DFT results

Task: estimate the transition-state theory on rev-vdW-DF2//r²SCAN+rVV10 result for the reaction Ru(EtCp)2 → Ru(EtCp)* + EtCp* (Ru(EtCp)2 = bis(ethylcyclopentadienyl)ruthenium) at a full inhibitor layer of butyltrihydroxysilane (bound by Si(nBu)(OH)3 → SiC4H11O3* + ½ H2; 5.4 per nm²), less one molecule per cell, on bare Cu(111) (1.48 nm² cell, gas at 10 Pa) (remark: not checked against measurements; a surface atom is drawn up, over an unknown barrier; from a constrained structure, not a true saddle; the final products' energy is unknown; the inhibitors move aside, over an unknown barrier; the reference layer relaxed to a lower form; with estimated vibrations).
Answer: log10 of the net turnover frequency in s⁻¹ at 150 °C, neglecting competing reactions -42.4, log10 of the net turnover frequency in s⁻¹ at 250 °C, neglecting competing reactions -34.4 and log10 of the net turnover frequency in s⁻¹ at 350 °C, neglecting competing reactions -28.9

Task: estimate the transition-state theory on HSE06-D3(BJ)//r²SCAN+rVV10 result for the reaction [C3H7O]* + HfCl4 → Cl* + [C3H7O]HfCl3 at a full inhibitor layer of isopropanol (bound by iPrOH + OH* → C3H7O* + H2O; 5.0 per nm²) on a-HfO2 with an OH site density of 6.7 sites/nm² (1.19 nm² periodic slab, gas held at 10 Pa) (remark: not checked against measurements; from a constrained structure, not a true saddle; one patch of a glass that a learned potential made; other bonds change too; the top may be a constrained point on the way into the layer; with estimated vibrations).
Answer: log10 of the net turnover frequency in s⁻¹ at 150 °C, neglecting competing reactions -5.3, log10 of the net turnover frequency in s⁻¹ at 250 °C, neglecting competing reactions -4.5 and log10 of the net turnover frequency in s⁻¹ at 350 °C, neglecting competing reactions -3.9

Q: What does transition-state theory on r²SCAN+rVV10 give for the reaction CoCp2 → C10H9Co* + H* (by C-H scission; CoCp2 = bis(cyclopentadienyl)cobalt) at a full inhibitor layer of aniline (bound by aniline → C6H6N* + ½ H2; 1.9 per nm²), less one molecule per cell, on bare Ru(0001) slab (1.57 nm² periodic slab, gas held at 10 Pa) (remark: not checked against measurements; assumes that the H is carried off; with estimated vibrations)?
A: The log10 of the net turnover frequency in s⁻¹ at 150 °C, neglecting competing reactions is 4.3, the log10 of the net turnover frequency in s⁻¹ at 250 °C, neglecting competing reactions is 4.2 and the log10 of the net turnover frequency in s⁻¹ at 350 °C, neglecting competing reactions is 4.2.

Q: What does transition-state theory on rev-vdW-DF2//r²SCAN+rVV10 give for the reaction C2H2N3* + H2 → triazole + H* at a full inhibitor layer of 1,2,4-triazole (bound by triazole → C2H2N3* + ½ H2; 5.6 per nm²) on bare TiN(100) (1.78 nm² cell, gas at 10 Pa) (remark: r2SCAN+rVV10 missed its lab check on layers' densities and losses; a higher saddle may lie on the way; the loss may only thin the layer; the top comes before the co-reactant splits)?
A: The log10 of the net turnover frequency in s⁻¹ at 150 °C, neglecting competing reactions is -14.4, the log10 of the net turnover frequency in s⁻¹ at 250 °C, neglecting competing reactions is -10.1, the log10 of the net turnover frequency in s⁻¹ at 350 °C, neglecting competing reactions is -7.3 and the log10 of the net turnover frequency in s⁻¹ at 450 °C, neglecting competing reactions is -5.4.

Task: estimate the transition-state theory on rev-vdW-DF2//r²SCAN+rVV10 result for the reaction [C4H9S]* + Zr(NMe2)4 → NMe2* + [C4H9S]Zr(NMe2)3 (Zr(NMe2)4 = tetrakis(dimethylamido)zirconium) at a full inhibitor layer of butanethiol (bound by BuSH → C4H9S* + ½ H2; 6.1 per nm²), less one molecule per cell, on bare W(110) slab (1.48 nm² periodic slab, gas held at 10 Pa) (remark: not checked against measurements; from a constrained structure, not a true saddle; the final products' energy is unknown; the reference layer relaxed to a lower form; with estimated vibrations).
Answer: log10 of the net turnover frequency in s⁻¹ at 150 °C, neglecting competing reactions -66.0, log10 of the net turnover frequency in s⁻¹ at 250 °C, neglecting competing reactions -54.7 and log10 of the net turnover frequency in s⁻¹ at 350 °C, neglecting competing reactions -47.1

Q: What does transition-state theory on optB88-vdW//r²SCAN+rVV10 give for the reaction [C4H9S]* + HfCl4 → Cl* + [C4H9S]HfCl3* at a full inhibitor layer of butanethiol (bound by BuSH + OH* → C4H9S* + H2O; 5.5 per nm²) on hydroxylated wurtzite ZnO(0001), with 5.6 bridging OH per nm² (1.44 nm² cell, gas at 10 Pa) (remark: not checked against measurements; from a constrained structure, not a true saddle; in the adsorbed product the ligand only bridges to the surface; other bonds change too; the polar slab has an unscreened field; the product can fall back, so it assumes a further step that takes 1 s; the top may be a constrained point on the way into the layer; the top of the way in, as none of the reaction's own was located; with estimated vibrations)?
A: The log10 of the net turnover frequency in s⁻¹ at 150 °C, neglecting competing reactions is -25.4, the log10 of the net turnover frequency in s⁻¹ at 250 °C, neglecting competing reactions is -21.9 and the log10 of the net turnover frequency in s⁻¹ at 350 °C, neglecting competing reactions is -20.5.

Task: estimate the transition-state theory on r²SCAN+rVV10 result for the reaction RuEt(CO)2* + H2 → RuH(CO)2* + C2H6 on wurtzite CoO(0001) with 5.7 bridging OH per nm² (a model of cobalt's native oxide), carrying the product of O-H* + RuCpEt(CO)2 → O-RuEt(CO)2* + CpH (1.40 nm² periodic slab, gas held at 10 Pa) (remark: not checked against measurements; a higher saddle may lie on the way).
Answer: log10 of the net turnover frequency in s⁻¹ at 150 °C, neglecting competing reactions -6.3, log10 of the net turnover frequency in s⁻¹ at 250 °C, neglecting competing reactions -4.6, log10 of the net turnover frequency in s⁻¹ at 350 °C, neglecting competing reactions -3.5 and log10 of the net turnover frequency in s⁻¹ at 450 °C, neglecting competing reactions -2.7

Q: What does transition-state theory on r²SCAN+rVV10 give for the reaction O-H* + Ir(MeCp)(chd) → O-Ir(MeCp)(chd·H)* (Ir(MeCp)(chd) = (1,3-cyclohexadiene)(methylcyclopentadienyl)iridium) at a full inhibitor layer of (dimethylamino)trimethylsilane (bound by SiMe3(NMe2) + H* → SiC3H9* + C2H7N; 2.8 per nm²), less one molecule per cell, on a-SiO2 with an OH site density of 4.1 sites/nm² (1.45 nm² periodic slab, gas held at 10 Pa) (remark: not checked against measurements; one patch of a glass that a learned potential made; the product can fall back, so it assumes a further step that takes 1 s; the slab has a lower form; with estimated vibrations)?
A: The log10 of the net turnover frequency in s⁻¹ at 150 °C, neglecting competing reactions is -22.5, the log10 of the net turnover frequency in s⁻¹ at 250 °C, neglecting competing reactions is -21.2 and the log10 of the net turnover frequency in s⁻¹ at 350 °C, neglecting competing reactions is -20.2.

Q: What does transition-state theory on rev-vdW-DF2//r²SCAN+rVV10 give for the reaction [C4H9S]* + Ru(EtCp)2 → EtCp* + [C4H9S]Ru(EtCp) (Ru(EtCp)2 = bis(ethylcyclopentadienyl)ruthenium) at a full inhibitor layer of butanethiol (bound by BuSH → C4H9S* + ½ H2; 5.0 per nm²), less one molecule per cell, on (2×1)-O/Mo(110) with 1/2 ML of O at 3-fold sites (1.82 nm² periodic slab, gas held at 10 Pa) (remark: not checked against measurements; a higher saddle may lie on the way; from a constrained structure, not a true saddle; the reference layer relaxed to a lower form; with estimated vibrations)?
A: The log10 of the net turnover frequency in s⁻¹ at 150 °C, neglecting competing reactions is -37.4, the log10 of the net turnover frequency in s⁻¹ at 250 °C, neglecting competing reactions is -30.4 and the log10 of the net turnover frequency in s⁻¹ at 350 °C, neglecting competing reactions is -25.6.

Task: estimate the transition-state theory on r²SCAN+rVV10 result for the reaction Ru(PhEt)(Et-chd) → Ru(PhEt)* + Et-chd (Ru(PhEt)(Et-chd) = (1-ethyl-1,4-cyclohexadiene)(ethylbenzene)ruthenium) on Si3N4 (amorphous, 4.3 F and 4.3 NH per nm² of surface) (1.16 nm² periodic slab, gas held at 10 Pa) (remark: this method missed its lab check on sticking probabilities; a higher saddle may lie on the way; a lower path may exist; an approximate top, which may be no true saddle; crowded by its periodic images; its edge-sharing tetrahedra may be unusually reactive; one patch of a glass that a learned potential made; the slab has a lower form).
Answer: log10 of the net turnover frequency in s⁻¹ at 150 °C, neglecting competing reactions -14.8, log10 of the net turnover frequency in s⁻¹ at 250 °C, neglecting competing reactions -12.1, log10 of the net turnover frequency in s⁻¹ at 350 °C, neglecting competing reactions -10.2 and log10 of the net turnover frequency in s⁻¹ at 450 °C, neglecting competing reactions -8.9

Task: estimate the transition-state theory on HSE06-D3(BJ)//r²SCAN+rVV10 result for the reaction MoH(C5H5)2* + H2 → MoH2(C5H5)2* + H* (with that H on an atom that held the fragment, and then MoC10H12 leaves to the gas) on a-Ta2O5 (4.7 OH/nm²) bearing O-MoH(C5H5)2* formed by O-H* + Cp2MoH2 → O-MoH(C5H5)2* + H2 (1.27 nm² periodic slab, gas held at 10 Pa) (remark: not checked against measurements; a lower path may exist; an upper limit; one patch of a glass that a learned potential made; the precursor's own reaction is doubtful; the slab has a lower form).
Answer: log10 of the net turnover frequency in s⁻¹ at 150 °C, neglecting competing reactions -8.8, log10 of the net turnover frequency in s⁻¹ at 250 °C, neglecting competing reactions -6.4, log10 of the net turnover frequency in s⁻¹ at 350 °C, neglecting competing reactions -4.8 and log10 of the net turnover frequency in s⁻¹ at 450 °C, neglecting competing reactions -3.6

Task: estimate the transition-state theory on rev-vdW-DF2//r²SCAN+rVV10 result for the reaction O-H* + Ru(EtCp)2 → O-Ru(EtCp)* + EtCpH (Ru(EtCp)2 = bis(ethylcyclopentadienyl)ruthenium) at a full inhibitor layer of aniline (bound by aniline + OH* → C6H6N* + H2O; 4.3 per nm²), less one molecule per cell, on a-InGaZnO4 with an OH site density of 6.9 sites/nm² (1.16 nm² periodic slab, gas held at 10 Pa) (remark: not checked against measurements; a spectator ligand has slipped on or left its metal; an upper limit; assumes that the by-product leaves freely; crowded by its periodic images; from a constrained structure, not a true saddle; one patch of a glass that a learned potential made; the final products' energy is unknown; the slab has a lower form; with estimated vibrations).
Answer: log10 of the net turnover frequency in s⁻¹ at 150 °C, neglecting competing reactions -34.0, log10 of the net turnover frequency in s⁻¹ at 250 °C, neglecting competing reactions -27.8 and log10 of the net turnover frequency in s⁻¹ at 350 °C, neglecting competing reactions -23.6

Task: estimate the transition-state theory on ωB97M-V//r²SCAN+rVV10 result for the reaction O-H* + Hf(NMe2)4 → O-Hf(NMe2)3* + HNMe2 (Hf(NMe2)4 = tetrakis(dimethylamido)hafnium) on hydroxylated hexagonal La2O3(0001) slab with a surface OH concentration of 10.0 nm⁻² (1.20 nm² periodic slab, gas held at 10 Pa) (remark: r2SCAN+rVV10 missed its lab check on sticking probabilities; a lower path may exist; includes a rearrangement of the surface; other bonds change too; the slab has a lower form; the surface has many forms, and lower ones may exist).
Answer: log10 of the net turnover frequency in s⁻¹ at 150 °C, neglecting competing reactions 4.1, log10 of the net turnover frequency in s⁻¹ at 250 °C, neglecting competing reactions 4.1, log10 of the net turnover frequency in s⁻¹ at 350 °C, neglecting competing reactions 4.0 and log10 of the net turnover frequency in s⁻¹ at 450 °C, neglecting competing reactions 3.5

Q: What does transition-state theory on r²SCAN+rVV10 give for the reaction Mo(CO)6 → Mo(CO)5* + CO on Si0.5Ge0.5(100), with OH on each dimer's Si and H on its Ge, on alternate sides of the row (1.22 nm² cell, gas at 10 Pa) (remark: this method missed its lab check on sticking probabilities; one random arrangement of the alloy)?
A: The log10 of the net turnover frequency in s⁻¹ at 150 °C, neglecting competing reactions is -9.2, the log10 of the net turnover frequency in s⁻¹ at 250 °C, neglecting competing reactions is -7.5, the log10 of the net turnover frequency in s⁻¹ at 350 °C, neglecting competing reactions is -6.4 and the log10 of the net turnover frequency in s⁻¹ at 450 °C, neglecting competing reactions is -5.5.

Task: estimate the transition-state theory on HSE06-D3(BJ)//r²SCAN+rVV10 result for the reaction [C2H5O]* + MoCl5 → Cl* + [C2H5O]MoCl4 at a full inhibitor layer of ethanol (bound by EtOH + OH* → C2H5O* + H2O; 4.5 per nm²), less one molecule per cell, on hydroxylated m-ZrO2(-111) with 4.5 bridging OH/nm² (1.33 nm² periodic slab, gas held at 10 Pa) (remark: not checked against measurements; in the adsorbed product the ligand only bridges to the surface; no saddle was found; the products lie above the transition state; with estimated vibrations).
Answer: log10 of the net turnover frequency in s⁻¹ at 250 °C, neglecting competing reactions 4.1, log10 of the net turnover frequency in s⁻¹ at 400 °C, neglecting competing reactions 4.1 and log10 of the net turnover frequency in s⁻¹ at 550 °C, neglecting competing reactions 4.0

Task: estimate the transition-state theory on ωB97M-V//r²SCAN+rVV10 result for the reaction Ge-H* + aniline → Ge-NHPh* + H2 on H-terminated Ge(100)-(2×1), one H per surface dimer atom (1.28 nm² periodic slab, gas held at 10 Pa) (remark: r2SCAN+rVV10 missed its lab check on sticking probabilities; a lower path may exist; with estimated vibrations).
Answer: log10 of the net turnover frequency in s⁻¹ at 150 °C, neglecting competing reactions -22.7, log10 of the net turnover frequency in s⁻¹ at 250 °C, neglecting competing reactions -18.5, log10 of the net turnover frequency in s⁻¹ at 350 °C, neglecting competing reactions -15.6 and log10 of the net turnover frequency in s⁻¹ at 450 °C, neglecting competing reactions -13.5

Task: estimate the transition-state theory on rev-vdW-DF2//r²SCAN+rVV10 result for the reaction Hf(NMe2)4 → C8H23HfN4* + H* (by C-H scission; Hf(NMe2)4 = tetrakis(dimethylamido)hafnium) at a full inhibitor layer of pyridine (bound by pyridine → C5H4N* + ½ H2; 4.2 per nm²) on bare Pt(111) slab (1.67 nm² periodic slab, gas held at 10 Pa) (remark: not checked against measurements; a product has no bond to the surface, and might desorb; assumes that the H is carried off; no saddle was found; the inhibitors move aside, over an unknown barrier; the products lie above the transition state; with estimated vibrations).
Answer: log10 of the net turnover frequency in s⁻¹ at 150 °C, neglecting competing reactions -17.2, log10 of the net turnover frequency in s⁻¹ at 250 °C, neglecting competing reactions -14.8 and log10 of the net turnover frequency in s⁻¹ at 350 °C, neglecting competing reactions -13.2